r²SCAN + Boltzmann transport with electron-phonon scattering run on B2 GaRh (remark: this method missed its lab check on Hall coefficients for a constant mean free path) finished: ordinary low-field Hall coefficient RH at 295 K (negative for electrons) = 1.41 ×10⁻¹⁰ m³/C, 295 K carrier Hall mobility (phonon scattering only) = 12 cm2/V·s
LDA run on wurtzite Al0.75Sc0.25N alloyed with B at 8.33% of the cation sites, (0001) layer under equibiaxial strain of 0%, one Al32Sc12B4N48 special quasi-random cell, domain-wall-free polarity inversion through the h-BN-like layered structure (remark: the same calculation in r2SCAN+rVV10 missed its lab check; real films switch at far lower fields) finished: forward-switching intrinsic Ec, from the steepest gradient of the energy–polarization path = 18.1 MV/cm, intrinsic Ec from the steepest slope of the path (backward) = 20.1 MV/cm
r²SCAN with half a core hole run on amorphous In2O3, O atom (neighbours In at 2.10 Å (which has 5 O), In at 2.25 Å (6 O), In at 2.25 Å (6 O), In at 2.30 Å (6 O)), defect-free, melt-quenched sample 1, broadened by 1 eV, energy scale aligned to the experimental peak of ZnO (remark: not checked against measurements; a learned potential made the glass) finished: cross section at the 1st of 2 maxima in the O K-edge NEXAFS spectrum = 1.08 Mb, O K-edge XAS intensity at the top of peak 2 of 2 (as a cross section) = 1.05 Mb
HSE06 run on diamond cubic silicon, substitutional Fe, charge +1, spin 3/2, about Cs symmetry, nucleus: Fe with 4 Si at 2.36 to 2.43 Å, part of the defect and with the most spin (remark: not fully relaxed; may be spin-contaminated; not a gapped ground state in this method; sensitive to the k-mesh) finished: Voronoi spin population of the atom = 3.074 electrons, s contribution to the site's PAW-sphere spin magnetisation = 0.031 electrons, integrated p spin density inside the atomic PAW sphere = -0.004 electrons, d-projected spin magnetization within the atom's PAW sphere = 2.929 electrons
RPBE//r²SCAN+rVV10 run on TiN(111), with a full layer of O in the places of the next N, and H on one O in three, carrying the product of O-H* + MoCl5 → O-MoCl4* + HCl, reaction MoCl4* + H2 → MoHCl3* + HCl, A = 0.93 nm² per cell (remark: not checked against measurements; a higher saddle may lie on the way; an unconfirmed saddle; the precursor's own reaction is doubtful) finished: ΔETS (vs. separated reactants) = 0.99 eV
optB88-vdW//r²SCAN+rVV10 run on methylated amorphous SiO2 (a model of SiOCH), with 2.8 Si-CH3 and 1.4 OH per nm², carrying the product of O-H* + Ru(PhEt)(Et-chd) → O-Ru(PhEt)(Et-chd·H)*, H2 adsorbed, A = 1.45 nm² per cell (remark: not checked against measurements; one patch of a glass that a learned potential made; the slab may have a lower form) finished: adsorption energy for molecular (undissociated) adsorption, negative if favorable = -0.09 eV
r²SCAN+rVV10 run on interstitial O at the coincidence interface of B20 CoSi(001) with two sheets of graphene, most stable interstitial site, one solute atom per 0.77 nm², matched at 4:15 surface cells, rotated by 15°, graphene strained by 0.8% and -3% (remark: not checked against measurements; an idealized interface, with no sites tried inside the graphene; may not be fully relaxed; the host has moments that may be an artifact; the interface was relaxed in a higher electronic state) finished: ΔE for moving the solute from an interstitial site in bulk CoSi to the segregation site (negative = downhill) = -3.77 eV
r²SCAN+rVV10 on r²SCAN geometries run on slab of Si0.5Ge0.5(100)-(2×1) with each dimer atom capped by a single H and HF subsequently added at an areal density of 0.8 nm⁻², recoil ejection of GeH2 from the surface, kick along the outward normal to the group GeH2 as a whole, which has 1 Ge-Si and 1 Ge-Ge bonds to the surface and whose Ge lies 1.38 Å below the highest atom, 1.22 nm² cell at 0 K (remark: not checked against measurements) finished: rigid separation energy of neutral GeH2 from the surface (no atoms relaxed) = 4.52 eV
r²SCAN+rVV10 run on clean (-111)-oriented monoclinic ZrO2 surface, C atom (in C4F4; bonded to 2 C and F) of reacted hexafluorobutadiene (split into C4F4 (on O and Zr) and 2 × F (on Zr)), surface coverage 0.75 nm⁻² (remark: other products may be lower) finished: C-C bond length (min) = 1.33 angstrom, largest bond length d(C–C) = 1.44 angstrom, d_C-F = 1.35 angstrom, Δz above the uppermost heavy atom of the adsorbate-free surface = 1.7 angstrom
r²SCAN ΔSCF on HSE06 geometries run on a-Al2O3/a-SiO2 stack, Al atom (bonded to 4 O at 1.74 to 1.82 Å; 4.7 Å from the defect's centre; 1.9 Å into the amorphous Al2O3 from the interface) at interstitial H (charge +1; 1.9 Å into the amorphous SiO2 from the interface) in a stack (remark: atoms' shifts narrowly missed their lab check; one small model of the interface; the frozen core made Al's shifts 12% off in test molecules) finished: ΔBE(Al 2p) vs. the interior mean of defect-free amorphous Al2O3 = 0.68 eV
r²SCAN+rVV10 run on Hf-doped wurtzite AlN with Hf on 6.25% of cation sites and charge-compensating vacancies on 2.08% of cation sites, single-domain (0001) epitaxial film, 0% biaxial strain, alloy modeled by one Al44Hf3N48 SQS (remark: not checked against measurements) finished: e33 piezoelectric coefficient = 1.71 C/m2, e31 piezoelectric coefficient = -0.57 C/m2, e15 piezoelectric coefficient = -0.32 C/m2, effective thin-film piezoelectric coefficient e31,f = -1.15 C/m2
r²SCAN+rVV10 run on hydroxylated β-Ga2O3(010), with 5.8 terminal OH and 5.8 bridging OH per nm², band of the bend of OH bonded to two Ga (the 6th highest in wavenumber of 6 such; 2 modes per cell), 1.4 nm² cell (remark: not checked against measurements; noisy force constants) finished: out-of-plane IR intensity per cell = 0.1 km/mol
RPBE//rev-vdW-DF2 run on CH3N/Ru(10-15) (remark: the same calculation in rev-vdW-DF2 missed its lab check) finished: formation energy referenced to gas-phase CH4, NH3 and H2 = 0.74 eV
HSE06 on r²SCAN geometries run on InGaZnO4 (amorphous, low density, 4.75 g/cm³), O atom (neighbours Ga at 1.82 Å (which has 4 O), Zn at 1.90 Å (4 O), In at 2.10 Å (4 O); 3.04 Å from the defect) at an O vacancy (charge +1; the missing O was bonded to 1 In and 1 Ga; nearest metals Ga at 1.9 Å, In at 1.9 Å, In at 3.2 Å, Zn at 3.5 Å and Zn at 3.9 Å) (remark: a learned potential made the glass; this form is never the stable one in HSE06) finished: atomic s spin population ρs in the PAW sphere = 0.005 electrons, p component of the local spin magnetization in the PAW sphere = 0.066 electrons
optB88-vdW//rev-vdW-DF2 run on the reaction HF* → F* + H* on Mo(110) precovered with 10.7 F per nm², 1.12 nm² cell (remark: the same calculation in rev-vdW-DF2 missed its lab check on clean surfaces' barriers; an adsorbed state may be short-lived; the layer has a lower arrangement that the search missed; the layer rearranges into a higher form than its reference, and a lower one may exist) finished: activation energy from the adsorbed reactant = 0.51 eV
r²SCAN + Landauer transport run on Σ7(321)[-111] symmetric tilt GB of CsCl-type RuAl with Si replacing Al, areal solute density 1.0 atoms/nm² (remark: this method missed its lab check on pure metals' clean boundaries; may not be converged) finished: ΔRA relative to the clean boundary = -0.020 fΩ m², specific resistance (resistance × area) = 1.10 fΩ m², average electron reflection coefficient = 60.0 %, Landauer–Büttiker conductance per unit area = 0.5475 ×10¹⁵ S/m²
ωB97M-V/SMD//B3LYP-D4 with no outer waters run on [Mn(NH3)4(H2O)2]²⁺ dissolved in water, total spin 5/2 in an octahedral environment finished: net atomic charge of manganese from intrinsic atomic orbitals = 1.42 e, mean IAO partial charge per coordinated ammonia molecule = 0.11 e, mean IAO charge of the aqua ligands = 0.07 e, intrinsic atomic orbital (IAO) charge of the most positive hydrogen = 0.427 e, Mn spin population = 4.81
scalar-relativistic PBE0 run on an isolated pair of neutral B and Hf atoms, lowest electronic state found, relative to the separate atoms (remark: not checked against measurements) finished: E_int at R = 0.45 Å = 771.6 eV, E_int at R = 0.5 Å = 561.1 eV, E_int at R = 0.6 Å = 314.8 eV
r²SCAN ΔSCF on r²SCAN+rVV10 geometries run on bare NiSi(010), in the setting Pnma, whose b is the shortest axis, Si atom (in C3H9Si; bonded to 3 C, and to Si of the surface) of reacted SiMe3F (split into C3H9Si (on Si) and F (on Si)), coverage 0.89 per nm² (remark: its lab check passed, but had no case like this; the thin slab distorts; the surface is metastable, as it has a lower form; other products may be lower) finished: Si 2p3/2 BE (vs. EF, one-point calibration to experiment) = 99.45 eV, XPS chemical shift of Si 2p3/2 from the substrate component = -0.12 eV, initial-state term of ΔEB(Si 2p3/2) relative to the substrate line = -1.21 eV, Si 2p3/2 XPS shift due to final-state effects, measured from the substrate's own peak = 1.09 eV
RPBE//rev-vdW-DF2 run on NO adsorbed on Cu(111) (remark: the same calculation in rev-vdW-DF2 missed its lab check) finished: binding energy to the surface (negative if bound) = -0.66 eV, formation energy referenced to gas-phase NH3, H2O and H2 = 3.44 eV
binary-encounter-Bethe (BEB) theory on Hartree-Fock orbitals with an ωB97M-V threshold run on gaseous Mo(NtBu)F, name: (tert-butylimido)fluoromolybdenum (remark: not checked against measurements; Hartree-Fock's electronic state may differ from DFT's) finished: electron-impact total ionization cross section (TICS) at 8 eV = 0.0317 Å², electron-impact total ionization cross section (TICS) at 10 eV = 0.302 Å², electron-impact total ionization cross section (TICS) at 12 eV = 0.750 Å², electron-impact total ionization cross section (TICS) at 15 eV = 2.01 Å², electron-impact total ionization cross section (TICS) at 20 eV = 5.52 Å², electron-impact total ionization cross section (TICS) at 30 eV = 11.0 Å²
rev-vdW-DF2//r²SCAN+rVV10 run on bare (110) face of tungsten, reaction HfCpCl3 → Hf(C5H5)Cl2* + Cl* (HfCpCl3 = trichloro(cyclopentadienyl)hafnium), A = 1.13 nm² per cell (remark: not checked against measurements) finished: final-state energy with products adsorbed, relative to reactants at infinite separation = -2.95 eV
r²SCAN on r²SCAN+rVV10 geometries run on 2H-MoSe2 (P63/mmc) substitutionally doped with niobium to 3.2×10²⁰ cm⁻³ (2% of the molybdenum sites), periodically doped bulk layered solid, neutral dopants, cell held at the pristine r2SCAN+rVV10 size and shape, no spin-orbit interaction (remark: not checked against measurements) finished: hole–dopant scattering potential (rms matrix element × cell volume) for states 0.44 Å⁻¹ apart and 0.25 eV from the band edge = 110 eV Å³
r²SCAN+rVV10 run on Sr-doped m-ZrO2 (P21/c), 3.12 cat% Sr, with 1.56% compensating O vacancies, polar-phase (001) in-plane lattice, ε∥ = -3%, this phase in its lowest-energy epitaxial orientation, single quasirandom Zr31SrO63 supercell finished: average Born effective charge of Sr = 2.71 e, average Born effective charge of Zr = 5.29 e, average Born effective charge of O = -2.65 e
B2GP-PLYP-D3(BJ)//ωB97X-D3(BJ) run on dissociative electron attachment to gas-phase Ru(O2CH)2 producing Ru(O2CH)⁻ and O2CH (remark: not checked against measurements) finished: thermodynamic threshold (T = 0 K) = 3.49 eV
harmonic transition-state theory on r²SCAN+rVV10//rev-vdW-DF2 run on NiI2* dissociation to NiI* + I* on the NiAl(110) surface exposing both Al and Ni (remark: the same calculation in rev-vdW-DF2 missed its lab check on barriers) finished: lg(k_fwd/s⁻¹) at 200 °C = 8.0, lg(k_fwd/s⁻¹) at 300 °C = 8.8, lg(k_fwd/s⁻¹) at 400 °C = 9.4, lg(k_rev/s⁻¹) at 300 °C, site-normalised, unit coverages = 10.7
r²SCAN run on amorphous indium gallium zinc oxide with an atomic ratio of In:Ga:Zn = 1:2:1, Ga atom (bonded to 5 O; 3.79 Å from the defect) at an O vacancy (charge 0; the missing O was bonded to 1 In, 2 Ga and 1 Zn; nearest metals In at 1.4 Å, Ga at 1.8 Å, Zn at 2.5 Å, Ga at 2.5 Å and Ga at 3.5 Å) (remark: not checked against measurements; a learned potential made the glass; with the core hole its sign may differ) finished: initial-state Ga 1s core-level shift (CLS) from the mean Ga binding energy in the defect-free film = 0.02 eV, initial-state Ga 1s core-level binding energy shift relative to the same atom in the defect-free structure = 0.05 eV
ωB97M(2)//PBE0-D3(BJ) run on gas-phase reaction Ta(NEt2)5 + H2S → Ta(NEt2)4(SH) + HNEt2 (remark: not checked against measurements; the barrier from the reactants' complex may be much higher) finished: single-step enthalpy of the transition state relative to separated reactants at 298 K = 30.9 kJ/mol
rev-vdW-DF2 run on adsorbed MoI3 on Si-terminated Mo3Si(110) (remark: this method missed its lab check) finished: binding energy to the surface (negative if bound) = -5.32 eV, ΔEf (vs. Mo(s), HI(g), H2(g)) = -4.44 eV
r²SCAN run on indium zinc oxide (amorphous, 1 In per 3 Zn), In atom (bonded to 6 O; 3.45 Å from the defect) at an O vacancy holding two H (charge 0; as two H on metals; the missing O was bonded to 1 In and 3 Zn; nearest metals Zn at 2.1 Å, Zn at 2.1 Å, Zn at 2.3 Å, In at 2.3 Å and Zn at 3.2 Å) (remark: not checked against measurements; a learned potential made the glass; with the core hole its sign may differ) finished: initial-state In 1s core-level shift (CLS) from the mean In binding energy in the defect-free film = -0.15 eV, initial-state In 1s core-level binding energy shift relative to the same atom in the defect-free structure = 0.03 eV
optB88-vdW//r²SCAN+rVV10 run on a-HfO2 with a surface OH coverage of 6.7 per nm², inhibitor layer of bis(dimethylamino)dimethylsilane (bound by SiMe2(NMe2)2 + H* → SiC4H12N* + C2H7N), A = 1.19 nm² per cell (remark: r2SCAN+rVV10 missed its lab check on layers' densities and losses; one patch of a glass that a learned potential made; sensitive to the site; the full layer is bonded otherwise than a lone molecule) finished: ΔE per molecule added, θ = 0.8 → 1.7 nm⁻² = -1.38 eV, ΔE per molecule added, θ = 1.7 → 2.5 nm⁻² = -0.69 eV
HSE06 run on corundum (alumina), complex of the H interstitial and Si at the Al position, charge +1, spin 1/2, about C1 symmetry, nucleus: O with 4 Al at 1.87 to 1.97 Å and 1 H at 2.01 Å, 2.01 Å from the atom with the most spin (remark: this charge is never the stable one) finished: isotropic hyperfine parameter a for ¹⁷O = -42.3 MHz, anisotropic ¹⁷O hyperfine coupling constant b (A∥ = a + 2b) = -10.0 MHz, CQ(¹⁷O) = 2.04 MHz, EFG asymmetry (Vxx − Vyy)/Vzz = 0.54, Voronoi spin population of the atom = 0.055 electrons, s contribution to the site's PAW-sphere spin magnetisation = 0.005 electrons